Computed values

* Pd1 Sc1 [Cmcm]: DFT (r2SCAN) imaginary part of the dielectric constant due to interband transitions at 0.5 eV 25, imaginary part of the dielectric constant due to interband transitions at 0.75 eV 24, imaginary part of the dielectric constant due to interband transitions at 1 eV 30, imaginary part of the dielectric constant due to interband transitions at 1.25 eV 23, imaginary part of the dielectric constant due to interband transitions at 1.5 eV 22, imaginary part of the dielectric constant due to interband transitions at 2 eV 15
* Ag1 Au1 Sb1 Te3 [P2₁/m]: r2SCAN+rVV10 Sb 5p orbital occupancy per atom 2.9, Te 5s orbital occupancy per atom 1.9, band center ε_5s − EF of occupied Te states -11.37 eV, Te 5p orbital occupancy per atom 4.3, band center ε_5p − EF of occupied Te states -2.92 eV
* Ti3VPt12 [P4/mmm]: DFT (r2SCAN) Ti 3d orbital occupancy per atom 2.7, band center ε_3d − EF of occupied Ti states -3.33 eV, V 3d orbital occupancy per atom 3.7, band center ε_3d − EF of occupied V states -2.15 eV, Pt 5d orbital occupancy per atom 8.9, band center ε_5d − EF of occupied Pt states -3.97 eV
* La6Ru2PtCl3 [C2/m]: r2SCAN+rVV10 real permittivity ε′ at 633 nm 7.0, dielectric loss factor ε″ at 633 nm wavelength 11